Computed values

compound & symmetry & system & method & calculated smallest direct gap [eV] \\
\hline
silicon(II) sulfide & Cmc2$_{1}$, No. 36 & sheet, 1L nanosheet & HISS & 1.369 \\